formula, symmetry, method, result
hexagonal Y2Ni2Te, "P-6m2, no. 187", r²SCAN, 5p orbital population per Te atom (occupied states) 4.6; DOS-weighted average of E − EF over occupied Te 5p states -3.33 eV
Zn2B2O5, P-1, r²SCAN, 3d orbital population per Zn atom (occupied states) 10; occupied Zn 3d band centre relative to the VBM -3.91 eV; 2p orbital population per B atom (occupied states) 1.1; occupied B 2p band centre relative to the VBM -4.99 eV; 2p orbital population per O atom (occupied states) 5.1; occupied O 2p band centre relative to the VBM -3.24 eV